First-principles data

Crystal  Symmetry  Case  Theory  Result
As2 B1 Ga1  No. 115  +2% biaxial strain in (001), no Poisson relaxation  DFT (PBEsol)  energy relative to the unstrained cell 9.117 meV/atom; mean in-plane stress, positive in tension 4.041 GPa
Cs2AgBiCl6 double perovskite  No. 225  -  HSE06@PBE  calculated smallest direct gap 3.914 eV